Computed values

[PBE+rVV10L] SrCdAl2Sb (space group #156): DOS within ~0.4 eV of EF = 0.315 states/eV per atom